| Crystal | Space group | Functional | Color coordinate L* | Colour parameter a* | Yellowness (b*) | Chroma C* |
|---|---|---|---|---|---|---|
| Ba$_2$AgAu$_4$Ge$_3$ | P$\bar{4}$m2, No. 115 | DFT-r2SCAN | 81 | -6 | 5 | 8 |
| FeRuRh2 | I4/mmm | DFT-r2SCAN | 90 | 0.00 | 2 | 2 |